DFT results

Crystal  Case  Theory  Remark  Zr 3d5/2 XPS binding energy referred to the vacuum level of the surface before adsorption and calibrated to a single measured peak [eV]
hydroxylated monoclinic ZrO2(-111), with 4.5 bridging OH per nm²  Zr atom (in C6H17N2OZr; bonded to 2 N and O, and to 2 O of the surface) of the adsorbed product of the step O-Zr(NEtMe)3* + H2O → O-Zr(NEtMe)2(OH)* + HNEtMe (earlier: Zr(NEtMe)4 binds at O-H and loses NEtMe as HNEtMe), coverage 0.75 per nm²  PBEsol ΔSCF on r²SCAN+rVV10 geometries  its lab check passed, but had no case like this; its calibration, in a metal, may not carry over; the product may have lower forms; less sure for a transition metal in a compound  185.31
α-cristobalite SiO2(101) with 4.9 single silanols per nm²  Zr atom (in C4H13N2Zr; bonded to H and 2 N, and to 2 O of the surface) of the adsorbed product of the step O-Zr(NMe2)3* → O-ZrH(NMe2)2* + MeN=CH2 (earlier: Zr(NMe2)4 binds at O-H and loses NMe2 as HNMe2), coverage 0.61 per nm²  r²SCAN ΔSCF on r²SCAN+rVV10 geometries  its lab check passed, but had no case like this; its calibration, in a metal, may not carry over; the product may have lower forms; less sure for a transition metal in a compound  186.14